{"formula": "orthorhombic CaIr2B2", "sg": "No. 70", "case": "r2SCAN structure, axes a < b < c", "xc": "r2SCAN+SOC", "Sharvin conductance per unit area through the (111) plane [×10¹⁵ S/m²]": 0.176}
{"formula": "orthorhombic V2P", "sg": "No. 62", "case": "r2SCAN structure, axes b < a < c", "xc": "LAK", "Sharvin conductance per unit area through the (111) plane [×10¹⁵ S/m²]": 0.594}
{"formula": "rock-salt YBi", "sg": "Fm-3m", "case": "r2SCAN structure", "xc": "HSE06", "remark": "without dispersion, so weakly bound layers or chains may lie too far apart", "Sharvin conductance per unit area through the (001) plane [×10¹⁵ S/m²]": 0.0843, "Sharvin conductance per unit area through the (110) plane [×10¹⁵ S/m²]": 0.0859, "Sharvin conductance per unit area through the (111) plane [×10¹⁵ S/m²]": 0.0874}
{"formula": "E-phase TiNiSi", "case": "r2SCAN structure, axes b < a < c", "xc": "r2SCAN", "Sharvin conductance per unit area through the (001) plane [×10¹⁵ S/m²]": 0.0606, "Sharvin conductance per unit area through the (100) plane [×10¹⁵ S/m²]": 0.0574, "Sharvin conductance per unit area through the (010) plane [×10¹⁵ S/m²]": 0.0809, "Sharvin conductance per unit area through the (110) plane [×10¹⁵ S/m²]": 0.0772, "Sharvin conductance per unit area through the (101) plane [×10¹⁵ S/m²]": 0.0586, "Sharvin conductance per unit area through the (011) plane [×10¹⁵ S/m²]": 0.0780}
{"formula": "MnP-type PdSi", "sg": "No. 62", "case": "r2SCAN structure, axes b < a < c", "xc": "LAK", "Sharvin conductance per unit area through the (111) plane [×10¹⁵ S/m²]": 0.553}
{"formula": "trigonal Li5In4", "sg": "No. 164", "case": "r2SCAN structure", "xc": "HSE06", "Sharvin conductance per unit area through the (0001) plane [×10¹⁵ S/m²]": 0.315, "Sharvin conductance per unit area through the (10-10) plane [×10¹⁵ S/m²]": 0.304, "Sharvin conductance per unit area through the (11-20) plane [×10¹⁵ S/m²]": 0.306, "Sharvin conductance per unit area through the (10-11) plane [×10¹⁵ S/m²]": 0.301}
{"formula": "orthorhombic NbNiP", "sg": "No. 62", "case": "r2SCAN structure, axes b < a < c", "xc": "HSE06", "Sharvin conductance per unit area through the (111) plane [×10¹⁵ S/m²]": 0.162}
{"formula": "orthorhombic Mg2Cu", "sg": "No. 70", "case": "with a the shortest axis and c the longest", "xc": "PBEsol", "remark": "not checked against measurements", "Sharvin conductance per unit area through the (111) plane [×10¹⁵ S/m²]": 0.595, "orientation-averaged ballistic conductance per unit area [×10¹⁵ S/m²]": 0.568}
{"formula": "orthorhombic LiCaGe2", "sg": "No. 62", "case": "r2SCAN structure, axes b < a < c", "xc": "r2SCAN", "Sharvin conductance per unit area through the (111) plane [×10¹⁵ S/m²]": 0.322}
{"formula": "Ta2CrB2", "sg": "P4/mbm", "case": "r2SCAN structure", "xc": "LAK", "Sharvin conductance per unit area through the (001) plane [×10¹⁵ S/m²]": 0.279, "Sharvin conductance per unit area through the (100) plane [×10¹⁵ S/m²]": 0.228, "Sharvin conductance per unit area through the (110) plane [×10¹⁵ S/m²]": 0.231, "Sharvin conductance per unit area through the (101) plane [×10¹⁵ S/m²]": 0.278, "Sharvin conductance per unit area through the (111) plane [×10¹⁵ S/m²]": 0.275}
{"formula": "hcp Re", "sg": "No. 194", "xc": "r2SCAN", "remark": "not checked against measurements; the lattice has imaginary phonons at 295 K in one or more functionals", "Sharvin conductance per unit area through the (0001) plane [×10¹⁵ S/m²]": 1.51, "Sharvin conductance per unit area through the (10-10) plane [×10¹⁵ S/m²]": 1.11, "Sharvin conductance per unit area through the (11-20) plane [×10¹⁵ S/m²]": 1.11, "Sharvin conductance per unit area through the (10-11) plane [×10¹⁵ S/m²]": 1.21, "orientation-averaged ballistic conductance per unit area [×10¹⁵ S/m²]": 1.24}
{"formula": "cubic LuRu", "sg": "No. 221", "xc": "LAK", "remark": "not checked against measurements", "Sharvin conductance per unit area through the (001) plane [×10¹⁵ S/m²]": 0.941, "Sharvin conductance per unit area through the (110) plane [×10¹⁵ S/m²]": 1.05, "Sharvin conductance per unit area through the (111) plane [×10¹⁵ S/m²]": 1.07, "orientation-averaged ballistic conductance per unit area [×10¹⁵ S/m²]": 1.03}
{"formula": "orthorhombic LaPd", "sg": "No. 63", "case": "r2SCAN structure, axes a < c < b", "xc": "PBEsol", "Sharvin conductance per unit area through the (001) plane [×10¹⁵ S/m²]": 0.714, "Sharvin conductance per unit area through the (100) plane [×10¹⁵ S/m²]": 0.539, "Sharvin conductance per unit area through the (010) plane [×10¹⁵ S/m²]": 0.495, "Sharvin conductance per unit area through the (110) plane [×10¹⁵ S/m²]": 0.551, "Sharvin conductance per unit area through the (101) plane [×10¹⁵ S/m²]": 0.661, "Sharvin conductance per unit area through the (011) plane [×10¹⁵ S/m²]": 0.680}
{"formula": "orthorhombic YRh3Si2", "sg": "No. 74", "case": "r2SCAN structure, axes c < a < b", "xc": "r2SCAN+SOC", "Sharvin conductance per unit area through the (111) plane [×10¹⁵ S/m²]": 0.204}
{"formula": "MoPt2-type VNi2", "xc": "r2SCAN", "remark": "not checked against measurements", "Sharvin conductance per unit area through the (001) plane [×10¹⁵ S/m²]": 0.597, "Sharvin conductance per unit area through the (100) plane [×10¹⁵ S/m²]": 1.49, "Sharvin conductance per unit area through the (010) plane [×10¹⁵ S/m²]": 1.15, "Sharvin conductance per unit area through the (110) plane [×10¹⁵ S/m²]": 1.37, "Sharvin conductance per unit area through the (101) plane [×10¹⁵ S/m²]": 1.42, "Sharvin conductance per unit area through the (011) plane [×10¹⁵ S/m²]": 1.06}
{"formula": "PdCd", "sg": "P4/mmm", "case": "r2SCAN structure", "xc": "LAK", "Sharvin conductance per unit area through the (001) plane [×10¹⁵ S/m²]": 0.807, "Sharvin conductance per unit area through the (100) plane [×10¹⁵ S/m²]": 0.619, "Sharvin conductance per unit area through the (110) plane [×10¹⁵ S/m²]": 0.529, "Sharvin conductance per unit area through the (101) plane [×10¹⁵ S/m²]": 0.645, "Sharvin conductance per unit area through the (111) plane [×10¹⁵ S/m²]": 0.623}
{"formula": "α-Ta5Si3", "sg": "No. 140", "case": "r2SCAN structure", "xc": "r2SCAN", "Sharvin conductance per unit area through the (001) plane [×10¹⁵ S/m²]": 0.446, "Sharvin conductance per unit area through the (100) plane [×10¹⁵ S/m²]": 0.421, "Sharvin conductance per unit area through the (110) plane [×10¹⁵ S/m²]": 0.428, "Sharvin conductance per unit area through the (101) plane [×10¹⁵ S/m²]": 0.431, "Sharvin conductance per unit area through the (111) plane [×10¹⁵ S/m²]": 0.434}
{"formula": "rhombohedral Y4Rh9Si5", "sg": "No. 166", "case": "r2SCAN structure", "xc": "LAK", "Sharvin conductance per unit area through the (0001) plane [×10¹⁵ S/m²]": 0.496, "Sharvin conductance per unit area through the (10-10) plane [×10¹⁵ S/m²]": 0.273, "Sharvin conductance per unit area through the (11-20) plane [×10¹⁵ S/m²]": 0.273, "Sharvin conductance per unit area through the (10-11) plane [×10¹⁵ S/m²]": 0.278}
{"formula": "orthorhombic Hf3Ni4Ge4", "sg": "No. 71", "case": "r2SCAN structure, axes a < b < c", "xc": "r2SCAN+SOC", "Sharvin conductance per unit area through the (001) plane [×10¹⁵ S/m²]": 0.134, "Sharvin conductance per unit area through the (100) plane [×10¹⁵ S/m²]": 0.235, "Sharvin conductance per unit area through the (010) plane [×10¹⁵ S/m²]": 0.184, "Sharvin conductance per unit area through the (110) plane [×10¹⁵ S/m²]": 0.226, "Sharvin conductance per unit area through the (101) plane [×10¹⁵ S/m²]": 0.233, "Sharvin conductance per unit area through the (011) plane [×10¹⁵ S/m²]": 0.186}
{"formula": "orthorhombic CaAg", "sg": "No. 63", "xc": "TASK", "remark": "not checked against measurements", "Sharvin conductance per unit area through the (111) plane [×10¹⁵ S/m²]": 0.571, "orientation-averaged ballistic conductance per unit area [×10¹⁵ S/m²]": 0.546}
{"formula": "cubic SrTl", "sg": "No. 221", "case": "r2SCAN structure", "xc": "r2SCAN+SOC", "Sharvin conductance per unit area through the (001) plane [×10¹⁵ S/m²]": 0.408, "Sharvin conductance per unit area through the (110) plane [×10¹⁵ S/m²]": 0.499, "Sharvin conductance per unit area through the (111) plane [×10¹⁵ S/m²]": 0.545}
{"formula": "hexagonal ScPdGe", "sg": "No. 189", "case": "r2SCAN structure", "xc": "LAK", "Sharvin conductance per unit area through the (0001) plane [×10¹⁵ S/m²]": 0.601, "Sharvin conductance per unit area through the (10-10) plane [×10¹⁵ S/m²]": 0.420, "Sharvin conductance per unit area through the (11-20) plane [×10¹⁵ S/m²]": 0.422, "Sharvin conductance per unit area through the (10-11) plane [×10¹⁵ S/m²]": 0.595}
{"formula": "orthorhombic MoPt2", "sg": "No. 71", "xc": "RPBE", "remark": "not checked against measurements; the lattice has imaginary phonons at 295 K in one or more functionals", "Sharvin conductance per unit area through the (111) plane [×10¹⁵ S/m²]": 1.04, "orientation-averaged ballistic conductance per unit area [×10¹⁵ S/m²]": 0.873}
{"formula": "CsCl-type ScRu", "case": "r2SCAN structure", "xc": "LAK", "Sharvin conductance per unit area through the (001) plane [×10¹⁵ S/m²]": 1.00, "Sharvin conductance per unit area through the (110) plane [×10¹⁵ S/m²]": 1.14, "Sharvin conductance per unit area through the (111) plane [×10¹⁵ S/m²]": 1.19}
{"formula": "tetragonal RhPb2", "sg": "No. 140", "case": "r2SCAN structure", "xc": "LAK", "Sharvin conductance per unit area through the (001) plane [×10¹⁵ S/m²]": 0.419, "Sharvin conductance per unit area through the (100) plane [×10¹⁵ S/m²]": 0.515, "Sharvin conductance per unit area through the (110) plane [×10¹⁵ S/m²]": 0.505, "Sharvin conductance per unit area through the (101) plane [×10¹⁵ S/m²]": 0.462, "Sharvin conductance per unit area through the (111) plane [×10¹⁵ S/m²]": 0.465}
{"formula": "hexagonal Y5Pt3", "sg": "No. 193", "case": "r2SCAN structure", "xc": "PBEsol", "Sharvin conductance per unit area through the (0001) plane [×10¹⁵ S/m²]": 0.483, "Sharvin conductance per unit area through the (10-10) plane [×10¹⁵ S/m²]": 0.281, "Sharvin conductance per unit area through the (11-20) plane [×10¹⁵ S/m²]": 0.280, "Sharvin conductance per unit area through the (10-11) plane [×10¹⁵ S/m²]": 0.418}